Simulation summary

LDA gives Hf3AuCu2Zn3 (space group No. 189) a DOS within ~0.2 eV of E_F of 0.668 states/eV per atom.

HSE06 gives a neutral Pd-on-Te antisite in a sheet of PtPd2Te3Se3 (36-atom cell) (remark: doubtful) a calculated widest gap in the density of states around E_F of 0.928 eV and a calculated electronic gap between occupied and empty levels of 0.928 eV.

r2SCAN gives a neutral Ir vacancy (site 1 of 2) in ZrTaIr6 (space group P4/mmm) (32-atom cell) a mean radial displacement of the defect's first coordination shell (positive outward) of -0.018 Å and a maximum atomic displacement in the host lattice of 0.081 Å.

HSE06 gives a neutral Y antisite on the Sc site (Y_Sc) (site 2 of 4) in YSc4AlN6 (space group No. 8) (24 atoms per supercell, pure elements as reference) (remark: doubtful: it includes the strain energy of another functional's geometry) an E_f of 1.1 eV.